Computed values

formula  system  method  remark  transition-state energy relative to the gas-phase reactant [eV]  ΔEa,app (covered − clean), with gas-phase reference states [eV]
the reaction TiCl4* → TiCl3* + Cl* on Al-terminated Al3Ti(110) precovered with 17.1 Al per nm²  1.4 nm² cell  RPBE//rev-vdW-DF2  DFT didn't follow the whole path  0.37  1.03